Computed values

Formula	Symmetry	System	Theory	Remark	Energy of formation [eV/atom]	observed
PbCd<sub>2</sub>Se<sub>3</sub>	Imm2, #44	-	PBEsol	-	-0.45	-
Sr<sub>2</sub>OsGaO<sub>6</sub>	Fm-3m, #225	-	r²SCAN+D3(BJ)	not the ground state; doubtful: it includes the strain energy of another functional's geometry	-2.34	-
orthorhombic tridymite (SiO2)	C2221	-	SCAN	doubtful: it includes the strain energy of another functional's geometry	-3.08	SiO2 (low quartz (α-quartz), P3121): formation enthalpy -910.9 kJ/mol, or -3.147 eV/atom (298 K)
vulcanite copper monotelluride	Pmmn, #59	-	rVV10	doubtful: it includes the strain energy of another functional's geometry	0.01	formation enthalpy -6 kcal/mol, or -0.13 eV/atom (298 K)
Ge<sub>5</sub>SnN<sub>8</sub>	R-3m, #166	-	PBE	doubtful: it includes the strain energy of another functional's geometry	0.21	-
Ga<sub>6</sub>AlN<sub>7</sub>	C2/m, #12	-	SevenNet-l3i5 (machine-learned potential)	-	-0.17	-
HfTaTi<sub>2</sub>Si<sub>4</sub>	Pmmm, #47	-	PET-MAD-S 1.6 (machine-learned potential)	-	-0.41	-
Ti<sub>2</sub>Pt<sub>2</sub>GeSi	Pmn2<sub>1</sub>, #31	-	SevenNet-0 (machine-learned potential)	-	-0.93	-
HfSiO<sub>4</sub> (hafnium silicate)	P-4m2, #115	-	PBE	-	-2.62	HfSiO4 (hafnon (zircon structure), I41/amd): formation enthalpy -2050.6 kJ/mol (298 K, drop solution calorimetry)
K<sub>2</sub>ZnZrSe<sub>4</sub>	F-43m, #216	-	PBEsol	doubtful: it includes the strain energy of another functional's geometry	-0.77	-
spinel cadmium chromite	-	-	r²SCAN	doubtful: it includes the strain energy of another functional's geometry	-2.13	-
ZnSnO3	C2/m	-	MACE-MPA-0+D3(BJ) (machine-learned potential)	-	-1.64	-
Sr<sub>2</sub>InPO<sub>6</sub>	Fm-3m, #225	-	LDA	-	-2.74	-
NaIn2	I4/mmm	-	PBE+D3	-	-0.17	-
TiMo	Cmme	-	PET-MAD-S 1.6 (machine-learned potential)	-	-0.04	-
Al<sub>8</sub>P<sub>7</sub>As	Cm, #8	-	LDA	doubtful: it includes the strain energy of another functional's geometry	-0.59	-
ScMn<sub>2</sub>	P6<sub>3</sub>/mmc, #194	-	LDA	-	-0.20	-
HfZr2TiO8	P2	P2 order with 75% unlike pairs	PBEsol	-	-3.44	-
CdZn<sub>3</sub>S<sub>2</sub>Se<sub>2</sub>	P3m1, #156	-	PET-OMAD-S (machine-learned potential)	-	-0.67	-
BiSbTe<sub>3</sub>	-	2D sheet	PBEsol	-	-0.13	-
ZrFe<sub>4</sub>Al<sub>8</sub>	I4/mmm, #139	spin-polarized, FM	LDA	doubtful: it includes the strain energy of another functional's geometry	-0.47	-
Ge3Sn	P3m1	-	r²SCAN+SOC	doubtful: it includes the strain energy of another functional's geometry	0.08	-
Sn<sub>2</sub>CdHgTe<sub>4</sub>	Cm, #8	-	PBE	doubtful: it includes the strain energy of another functional's geometry	-0.20	-
CuSbS<sub>2</sub> (copper antimony disulfide)	Pnma, #62	-	PBE+D3(BJ)	-	-0.34	formation enthalpy -119 kJ/mol, or -0.308 eV/atom (298 K, EMF)